Calculated properties

ScRh3B2 (P6/mmm)
functional: HSE
bulk modulus: 242 GPa

Pd3InCu2 (P-3m1)
functional: GGA-PBEsol
bulk modulus: 154 GPa

YRu2RhB2 (Cmmm)
functional: r²SCAN
density of states within about 0.2 eV of the Fermi level: 0.507 states/eV per atom
Drude plasma energy (mean over directions): 4.413 eV
resistivity times mean free path, ρλ (mean over directions): 11.71 10⁻¹⁶ Ω m²

TiMo3 (P4/mmm)
functional: LDA
density of states within about 0.2 eV of the Fermi level: 0.662 states/eV per atom
mean Fermi velocity: 6.184 10⁵ m/s

PbHgS2 (P3m1)
functional: r²SCAN
volume: 30.3 Å³ per atom

ordered Sn0.5Si0.5O2 (Cmmm), +2% axial strain in the [001] direction
functional: RS-DDH
calculated smallest direct gap: 4.670 eV

strontium orthogermanate (Sr2GeO4) (Ama2)
functional: GGA-PBEsol
remark: without LO-TO splitting
top optical phonon: 723 cm⁻¹

Cs2ZnSnCl6 (Fm-3m)
functional: PET-MAD-S 1.6 (machine-learned potential)
energy of formation: -1.72 eV per atom

Zn3SnO (Pm-3m)
functional: EV93
density of states within about 0.2 eV of the Fermi level: 0.353 states/eV per atom

TiSnPtS6 (R3)
functional: r2SCAN+D3(BJ)
hole mass (harmonic mean over directions): 1.039 m_e

VMnIn2 (F-43m)
functional: GGA-PBEsol
remark: doubtful
lowest optical phonon at the zone centre (negative if imaginary): 113.9 cm⁻¹

GaAl3N3P (Cm), (010) biaxial strain, ε = -3%
functional: r²SCAN
volume: 12.4 Å³ per atom

Cu2Al (P-3m1)
functional: HSE
volume: 12.7 Å³ per atom

HfNbMo6 (P4/mmm)
functional: PET-OMat-S (machine-learned potential)
shear modulus (Hill average): 79.23 GPa
Young's modulus (Hill average): 211.8 GPa
elastic constant C11: 317.6 GPa
elastic constant C12: 186.2 GPa
elastic constant C13: 146.6 GPa
elastic constant C33: 353.4 GPa

Ir7In (Fm-3m)
functional: LDA (VWN)
density of states within about 0.2 eV of the Fermi level: 0.769 states/eV per atom

TiNbN2 (Pmm2)
functional: PET-MAD-S 1.6 (machine-learned potential)
shear modulus (Hill average): 213.8 GPa
Young's modulus (Hill average): 502.5 GPa
Poisson's ratio (Hill average): 0.175
longitudinal speed of sound in a polycrystal: 8.911 km/s
transverse speed of sound in a polycrystal: 5.593 km/s
elastic Debye temperature: 844.0 K